First-principles data

crystal  space group  functional  isotropic aggregate V<sub>S</sub> [km s⁻¹]  elastic Debye temperature θ<sub>D</sub> [K]
Mo<sub>2</sub>WN<sub>6</sub>  C222  BEEF-vdW  2.190  267.6
Na<sub>3</sub>H<sub>2</sub>F  Immm  PBEsol  3.497  485.9
Cd4ZnS3Se2  Imm2  PBEsol  1.913  220.0
Hg4TeS3  P-43m  PET-OMat-S+D3(BJ) (machine-learned potential)  1.312  145.0